1. KBi<sub>2</sub>CuS<sub>4</sub> (Cmc2<sub>1</sub>): r²SCAN shifted to the HSE06 gap refractive index at long wavelengths 3.06, electronic permittivity 9.36, refractive index at 589 nm 3.59, birefringence at long wavelengths 0.135, birefringence at 589 nm 0.244, onset of direct absorption at 1 per μm 1.68 eV
2. Ag<sub>4</sub>AuF<sub>5</sub> (Immm): r²SCAN states at the Fermi level 0.087 per eV per atom
3. BiAmO<sub>2</sub>Cl<sub>2</sub> (P4mm): r²SCAN electron density of states mass 2.6 m_e, effective density of conduction states at 300 K 1e+20 per cm³, distance to the next conduction band of its spin 1.63 eV, distance to the conduction bottom of the other spin 1.66 eV, hole mass 9.2 m_e, hole density of states mass 16 m_e
4. Hf<sub>3</sub>NiBe<sub>2</sub>Al<sub>3</sub> (P-62m): r²SCAN electrons per atom (filled shells, Hf 5d) 3.0, band centre from the Fermi level (filled shells, Hf 5d) -2.39 eV, electrons per atom (filled shells, Ni 3d) 8.8, band centre from the Fermi level (filled shells, Ni 3d) -2.80 eV, electrons per atom (filled shells, Al 3p) 2.3, band centre from the Fermi level (filled shells, Al 3p) -3.52 eV
5. MgIn<sub>2</sub>Ga (P4/mmm): r²SCAN reflectance (450 nm) 88 %, reflectance (550 nm) 89 %, reflectance (633 nm) 87 %, reflectance (650 nm) 87 %
6. GeTeSe (P1): r²SCAN+rVV10 hole mass (at 5° from a) 0.35 m_e, hole mass (at 8° from [011]) 2.4 m_e, hole mass (at 12° from [1−11]) 5.8 m_e
7. Pu<sub>2</sub>ClF<sub>6</sub> (Immm): r²SCAN+U electrons per atom (filled shells, Pu 6d) 1.0, band centre from the Fermi level (filled shells, Pu 6d) -5.61 eV, electrons per atom (filled shells, Pu 5f) 4.8, band centre from the Fermi level (filled shells, Pu 5f) -2.17 eV, electrons per atom (filled shells, Cl 3p) 5.3, band centre from the Fermi level (filled shells, Cl 3p) -2.56 eV
8. rhombohedral barium carbodiimide: r²SCAN + spin-orbit coupling r2SCAN gap with the coupling 2.58 eV
9. Ru2HfAl (P4/mmm): r²SCAN formation energy -0.80 eV per atom
10. Sc<sub>2</sub>PtGa<sub>2</sub> (P4/mbm): r²SCAN electrons per atom (filled shells, Sc 3d) 1.8, band centre from the Fermi level (filled shells, Sc 3d) -1.78 eV, electrons per atom (filled shells, Pt 5d) 8.9, band centre from the Fermi level (filled shells, Pt 5d) -3.43 eV, electrons per atom (filled shells, Ga 4s) 1.1, band centre from the Fermi level (filled shells, Ga 4s) -6.86 eV
11. RbKTeO<sub>3</sub> (P-3): r²SCAN shifted to the HSE06 gap refractive index at long wavelengths 1.72, electronic permittivity 2.94, refractive index at 589 nm 1.75, birefringence at long wavelengths 0.092, birefringence at 589 nm 0.104, Abbe number 30
12. YFe<sub>2</sub>GeSi (I4mm): r²SCAN log moment slope with log volume 0.63, hydrostatic bulk modulus 120 GPa
13. Ba<sub>2</sub>UVO<sub>6</sub> (R-3m): r²SCAN+U hole mass (in the ab plane) 2.2 m_e, hole mass (along c) 1.9 m_e
14. SrTcO<sub>3</sub> (Imma): r²SCAN nearest neighbours (Tc–O) 1.99 Å, nearest neighbours (Sr–O) 2.53 Å
15. Ti3NbZn (C2/m): r²SCAN shear modulus 37.4 GPa, Young's modulus 101 GPa, Poisson ratio 0.35, density 5.97 g/cm³, hydrostatic bulk modulus 109 GPa, universal anisotropy index 1.1
16. Ba2Pt3Zn6 (P-62m): r²SCAN (remark: metallic, and in good metals electrons carry most of the heat) bulk over shear modulus 2.71, longitudinal sound speed 3.14 km/s, transverse sound speed 1.56 km/s, mean sound speed 1.75 km/s, Debye temperature 189 K, minimum lattice thermal conductivity 0.46 W/(m K)
17. VFePt<sub>6</sub> (P4/mmm): r²SCAN mean interband ε2 from 800 to 2500 nm 54
18. BaZnIn2Sn (Imm2): r²SCAN interband ε2 (3 eV) 17, interband ε2 (5 eV) 4.3
19. La<sub>2</sub>Ni<sub>3</sub>InGe<sub>4</sub> (P-4m2): r²SCAN quadrupole coupling size (In) 93.8 MHz, highest NQR line (In) 15.6 MHz
20. Ti<sub>3</sub>Co<sub>2</sub>Al (P4/mmm): r²SCAN plasma frequency 2.65 eV, rms Fermi velocity 2.59 ×10⁵ m/s, resistivity times mean free path 19.9 ×10⁻¹⁶ Ω m², lowest plasma frequency 2.48 eV, highest plasma frequency 2.74 eV, resistivity times mean free path along best axis 18.6 ×10⁻¹⁶ Ω m²
21. CaAg<sub>2</sub>Al<sub>2</sub> (I4/mmm): r²SCAN formation energy -0.24 eV per atom
22. K2Mg2SbP (P4mm): r²SCAN + spin-orbit coupling valence spin splitting 0.00 meV, conduction spin splitting 0.00 meV, conduction spin splitting coefficient α 0.12 eV Å
23. Cu<sub>12</sub>Zn<sub>3</sub>Si (P4/mmm): r²SCAN reflectance (450 nm) 52 %, reflectance (550 nm) 69 %, reflectance (633 nm) 82 %, reflectance (650 nm) 84 %
24. Y8P4Se3S (R-3m): r²SCAN field gradient Vzz (Se) 0.58 ×10²¹ V/m², field gradient's asymmetry (Se) 0.81, field gradient Vzz (S) 0.03 ×10²¹ V/m²